cubic Cs3SbS3 [P2_13] (absolute temperature 300 K) was studied in r2SCAN+rVV10, where its cubic forces at classical thermal displacements percent of harmonic equals 25, its four phonon percent of heat carrying phonons scattering equals 19 and its tunnelling percent of conductivity equals 51.
Within r2SCAN+rVV10, monoclinic PtSeS [C2/m] (absolute temperature 600 K) is found to have a cubic forces at classical thermal displacements percent of harmonic of 19, a four phonon percent of heat carrying phonons scattering of 11 and a tunnelling percent of conductivity of 0.00.
trigonal Mn2CaAs2 [P-3m1] (absolute temperature 600 K) was studied in DFT (r2SCAN), where its cubic forces at classical thermal displacements percent of harmonic equals 29, its four phonon percent of heat carrying phonons scattering equals 12 and its tunnelling percent of conductivity equals 4.
Within DFT (r2SCAN), monoclinic SiSe2O6 [P2_1/c] (absolute temperature 300 K) is found to have a cubic forces at classical thermal displacements percent of harmonic of 12, a four phonon percent of heat carrying phonons scattering of 5 and a tunnelling percent of conductivity of 2.